fluorinated wurtzite ZnO(10-10), with 11.9 F per nm², surface O atom (bonded to 2 Zn, and to Si of the adsorbate; 1.5 Å below the adsorbate-free surface's top heavy atom) beside reacted SiHCl3 (split into Cl2HSi (on O) and Cl (on Zn)), coverage 0.75 per nm²
functional: r2SCAN on r2SCAN+rVV10 geometries
remark: the surface is metastable, as it has a lower form; other products may be lower
O Bader charge (ground state): -1.46 e
Q_Bader of O (final state, incl. core-hole charge): -0.88 e

interstitially N-doped (011) twin boundary in MnP-type NiSi, 1.51 solute atoms per nm²
functional: GGA-PBEsol
remark: not checked against measurements
energy of segregation from the same kind of site in bulk NiSi to the most stable site (negative if bound): -0.42 eV

the aqueous cleavage of the Ge-O bond of Ge(OH)3-OGe(OH)3 (a cluster model of GeO2) by OH⁻, 4 further explicit waters, etchant at 1 mol/L, associative path
functional: ωB97M-V/SMD//B3LYP-D4
remark: this method missed its lab check
ΔG‡(25 °C, largest rise from reactants or any earlier minimum): 35.4 kJ/mol
log10(k_Eyring/s⁻¹) per bond at 25 °C with 1 mol/L etchant: 6.6

gaseous SeCl(OiPr), name: chloro(isopropoxo)selenium
functional: G0W0@ωB97X-D3(BJ)//ωB97X-D3(BJ)
E_B of occupied level 7 (numbered from the HOMO, degenerate levels grouped): 13.5 eV
E_B of occupied level 8 (numbered from the HOMO, degenerate levels grouped): 14.1 eV
E_B of occupied level 9 (numbered from the HOMO, degenerate levels grouped): 15.5 eV
E_B of occupied level 10 (numbered from the HOMO, degenerate levels grouped): 15.9 eV
E_B of occupied level 11 (numbered from the HOMO, degenerate levels grouped): 16.8 eV
E_B of occupied level 12 (numbered from the HOMO, degenerate levels grouped): 19.5 eV